Crystal, Space group, Case, Functional, Calculated band gap [eV]
PdAuIn4, P4/mmm, -, LDA, 0.00
Hg2BeTe3 (100) surface, Cmc21, 6.5 Å slab, LDA, 1.29
ordered Sn0.25Ge0.75, R-3, -, HISS, 0.00
PtNiF2, R-3m, "(11-20) surface, 8.4 Å film", HSE12, 0.00
Ca2HfO4, Pbam, "(100) surface, 5.7 Å film", GW (G₀W₀@r2SCAN), 3.65
TiWO4 (110) surface, I41md, 9.5 Å slab, HSE12, 0.00
TaWVC3 (11-20) surface, P3m1, 6.1 Å slab, r²SCAN, 0.00
chalcopyrite SnZnN2 (110) surface, -, 10.0 Å slab, HSE12, 1.75